DFT results

With transition-state theory on rev-vdW-DF2//r2SCAN+rVV10, we obtain for the reaction Ru(tmm)(CO)3 → Ru(tmm)(CO)2* + CO (Ru(tmm)(CO)3 = tricarbonyl(trimethylenemethane)ruthenium) at a full inhibitor layer of acetic acid (bound by AcOH + OH* → C2H3O2* + H2O; 6.7 per nm²), less one molecule per cell, on amorphous HfO₂ film surface with an areal OH density of 6.7/nm² (A = 1.19 nm², P = 10 Pa) (remark: not checked against measurements; a surface atom is drawn up, over an unknown barrier; from a constrained structure, not a true saddle; one patch of a glass that a learned potential made; the final products' energy is unknown; with estimated vibrations) a log10 of the net rate per site in s⁻¹ at 150 °C, for this reaction in the absence of competing ones of -51.8, a log10 of the net rate per site in s⁻¹ at 250 °C, for this reaction in the absence of competing ones of -42.0 and a log10 of the net rate per site in s⁻¹ at 350 °C, for this reaction in the absence of competing ones of -35.3.

Calculations on the reaction [C4H4N]* + MoO2Cl2 → Cl* + [C4H4N]MoO2Cl at a full inhibitor layer of pyrrole (bound by pyrrole + OH* → C4H4N* + H2O; 2.7 per nm²), less one molecule per cell, on amorphous Al₂O₃ film surface with an areal OH density of 7.2/nm² (A = 1.11 nm², P = 10 Pa) with transition-state theory on r2SCAN+rVV10 (remark: not checked against measurements; from a constrained structure, not a true saddle; one patch of a glass that a learned potential made; the slab has a lower form; with estimated vibrations) yield a log10 of the net rate per site in s⁻¹ at 250 °C, for this reaction in the absence of competing ones of -1.6, a log10 of the net rate per site in s⁻¹ at 400 °C, for this reaction in the absence of competing ones of -1.3 and a log10 of the net rate per site in s⁻¹ at 550 °C, for this reaction in the absence of competing ones of -1.0.

With transition-state theory on rev-vdW-DF2//r2SCAN+rVV10, we obtain for the reaction HfCp(NMe2)3 → C11H22HfN3* + H* (by C-H scission; HfCp(NMe2)3 = (cyclopentadienyl)tris(dimethylamido)hafnium) at a full inhibitor layer of HCOOH (bound by HCOOH → CHO2* + ½ H2; 6.7 per nm²) on Cu(111) (clean surface) (A = 1.48 nm², P = 10 Pa) (remark: not checked against measurements; an unconfirmed saddle; assumes that the H is carried off; the inhibitors move aside, over an unknown barrier; with estimated vibrations) a log10 of the net rate per site in s⁻¹ at 150 °C, for this reaction in the absence of competing ones of -0.1, a log10 of the net rate per site in s⁻¹ at 250 °C, for this reaction in the absence of competing ones of -0.6 and a log10 of the net rate per site in s⁻¹ at 350 °C, for this reaction in the absence of competing ones of -0.9.

With transition-state theory on rev-vdW-DF2//r2SCAN+rVV10, we obtain for the reaction Si-H* + SiH3Cl → Si-SiH2Cl* + H2 on Si(110):H with one Si–H bond per top-layer atom (A = 1.25 nm², P = 10 Pa) (remark: this method missed its lab check on sticking probabilities; with estimated vibrations) a log10 of the net rate per site in s⁻¹ at 150 °C, for this reaction in the absence of competing ones of -21.6, a log10 of the net rate per site in s⁻¹ at 250 °C, for this reaction in the absence of competing ones of -17.2, a log10 of the net rate per site in s⁻¹ at 350 °C, for this reaction in the absence of competing ones of -14.3 and a log10 of the net rate per site in s⁻¹ at 450 °C, for this reaction in the absence of competing ones of -12.1.

Calculations on the reaction N-H* + Si2Cl6 → N-Si(SiCl3)Cl2* + HCl on non-crystalline Si₃N₄ with 4.3 surface NH₂ and 4.3 surface NH per square nanometer (A = 1.16 nm², P = 10 Pa) with transition-state theory on r2SCAN+rVV10 (remark: this method missed its lab check on sticking probabilities; includes a surface proton's move; its edge-sharing tetrahedra may be unusually reactive; one patch of a glass that a learned potential made; the adsorbed by-product has given its proton to another atom; the slab has a lower form) yield a log10 of the net rate per site in s⁻¹ at 150 °C, for this reaction in the absence of competing ones of 3.6, a log10 of the net rate per site in s⁻¹ at 250 °C, for this reaction in the absence of competing ones of 2.5, a log10 of the net rate per site in s⁻¹ at 350 °C, for this reaction in the absence of competing ones of 1.7 and a log10 of the net rate per site in s⁻¹ at 450 °C, for this reaction in the absence of competing ones of 1.1.

With transition-state theory on ωB97M-V//r2SCAN+rVV10, we obtain for the reaction Ru(tmm)(CO)3 → Ru(tmm)(CO)2* + CO (Ru(tmm)(CO)3 = tricarbonyl(trimethylenemethane)ruthenium) at a full inhibitor layer of (dimethylamino)dimethyl(octyl)silane (bound by SiMe2(nOct)(NMe2) + H* → SiC10H23* + C2H7N; 0.7 per nm²) on methylated a-SiO₂ (SiOCH model) with 2.8 Si-CH₃ and 1.4 OH per nm² (A = 1.45 nm², P = 10 Pa) (remark: not checked against measurements; one patch of a glass that a learned potential made; the slab may have a lower form; with estimated vibrations) a log10 of the net rate per site in s⁻¹ at 150 °C, for this reaction in the absence of competing ones of -14.9, a log10 of the net rate per site in s⁻¹ at 250 °C, for this reaction in the absence of competing ones of -12.2 and a log10 of the net rate per site in s⁻¹ at 350 °C, for this reaction in the absence of competing ones of -10.3.

With transition-state theory on r2SCAN+rVV10, we obtain for the reaction Mo(MeCp)(CO)2(NO) → O* + C8H7MoNO2* (Mo(MeCp)(CO)2(NO) = dicarbonyl(methylcyclopentadienyl)(nitrosyl)molybdenum) at a full inhibitor layer of bis(dimethylamino)dimethylsilane (bound by SiMe2(NMe2)2 → SiC6H17N2* + ½ H2; 2.0 per nm²) on bare Mo(110) (1.54 nm² cell, gas at 10 Pa) (remark: not checked against measurements; a spectator ligand has slipped on or left its metal; from a constrained structure, not a true saddle; the inhibitors move aside, over an unknown barrier; the top may be a constrained point on the way into the layer; with estimated vibrations) a log10 of the net rate per site in s⁻¹ at 150 °C, for this reaction in the absence of competing ones of -0.2, a log10 of the net rate per site in s⁻¹ at 250 °C, for this reaction in the absence of competing ones of -0.5 and a log10 of the net rate per site in s⁻¹ at 350 °C, for this reaction in the absence of competing ones of -0.7.

Calculations on the reaction Ru(EtCp)2 → C14H17Ru* + H* (by C-H scission; Ru(EtCp)2 = bis(ethylcyclopentadienyl)ruthenium) at a full inhibitor layer of chlorotrimethylsilane (bound by SiMe3Cl → SiC3H8Cl* + ½ H2; 1.9 per nm²) on bare Ru(0001) (1.57 nm² cell, gas at 10 Pa) with transition-state theory on r2SCAN+rVV10 (remark: not checked against measurements; an unconfirmed saddle; assumes that the H is carried off; other bonds change too; the inhibitors move aside, over an unknown barrier; with estimated vibrations) yield a log10 of the net rate per site in s⁻¹ at 150 °C, for this reaction in the absence of competing ones of 4.2, a log10 of the net rate per site in s⁻¹ at 250 °C, for this reaction in the absence of competing ones of 4.1 and a log10 of the net rate per site in s⁻¹ at 350 °C, for this reaction in the absence of competing ones of 4.1.

Calculations on the reaction [C4H9S]* + MoO2Cl2 → Cl* + [C4H9S]MoO2Cl at a full inhibitor layer of butanethiol (bound by BuSH + OH* → C4H9S* + H2O; 4.1 per nm²) on amorphous MoO₃ surface bearing 4.1 OH groups per square nanometer, a model of the native oxide on Mo metal (A = 1.46 nm², P = 10 Pa) with transition-state theory on r2SCAN+rVV10 (remark: not checked against measurements; no saddle was found; one patch of a glass that a learned potential made; the products lie above the transition state; with estimated vibrations) yield a log10 of the net rate per site in s⁻¹ at 250 °C, for this reaction in the absence of competing ones of -8.8, a log10 of the net rate per site in s⁻¹ at 400 °C, for this reaction in the absence of competing ones of -5.6 and a log10 of the net rate per site in s⁻¹ at 550 °C, for this reaction in the absence of competing ones of -3.5.

Calculations on the reaction O-[C5H13O2Si]* + Ru(EtCp)2 → O-Ru(EtCp)* + [C5H13O2Si]EtCp (Ru(EtCp)2 = bis(ethylcyclopentadienyl)ruthenium) at a full inhibitor layer of trimethoxy(propyl)silane (bound by Si(nPr)(OMe)3 + H* → SiC5H13O2* + CH4O; 2.0 per nm²) on amorphous WO₃ with 4.1 OH/nm² (model of the native oxide on W) (A = 1.46 nm², P = 10 Pa) with transition-state theory on r2SCAN+rVV10 (remark: not checked against measurements; a structure isn't fully relaxed; from a constrained structure, not a true saddle; one patch of a glass that a learned potential made; the final products' energy is unknown; with estimated vibrations) yield a log10 of the net rate per site in s⁻¹ at 150 °C, for this reaction in the absence of competing ones of -62.8, a log10 of the net rate per site in s⁻¹ at 250 °C, for this reaction in the absence of competing ones of -51.0 and a log10 of the net rate per site in s⁻¹ at 350 °C, for this reaction in the absence of competing ones of -43.0.

Calculations on the reaction Ru(tmm)(CO)3 → Ru(tmm)(CO)2* + CO (Ru(tmm)(CO)3 = tricarbonyl(trimethylenemethane)ruthenium) at a full inhibitor layer of ethanol (bound by EtOH + OH* → C2H5O* + H2O; 5.6 per nm²), less one molecule per cell, on Cu₂O(100) with 5.6×10¹⁴ cm⁻² bridging OH (copper native oxide model) (A = 1.43 nm², P = 10 Pa) with transition-state theory on r2SCAN+rVV10 (remark: not checked against measurements; with estimated vibrations) yield a log10 of the net rate per site in s⁻¹ at 150 °C, for this reaction in the absence of competing ones of -21.6, a log10 of the net rate per site in s⁻¹ at 250 °C, for this reaction in the absence of competing ones of -17.8 and a log10 of the net rate per site in s⁻¹ at 350 °C, for this reaction in the absence of competing ones of -15.1.

With transition-state theory on rev-vdW-DF2//r2SCAN+rVV10, we obtain for the reaction HfCp(OMe)3 → Hf(C5H5)(OMe)2* + OMe* (HfCp(OMe)3 = (cyclopentadienyl)trimethoxohafnium) at a full inhibitor layer of acetic acid (bound by AcOH → C2H3O2* + ½ H2; 7.4 per nm²), less one molecule per cell, on bare W(110) (1.48 nm² cell, gas at 10 Pa) (remark: not checked against measurements; from a constrained structure, not a true saddle; the final products' energy is unknown; the inhibitors move aside, over an unknown barrier; with estimated vibrations) a log10 of the net rate per site in s⁻¹ at 150 °C, for this reaction in the absence of competing ones of -48.1, a log10 of the net rate per site in s⁻¹ at 250 °C, for this reaction in the absence of competing ones of -40.1 and a log10 of the net rate per site in s⁻¹ at 350 °C, for this reaction in the absence of competing ones of -34.6.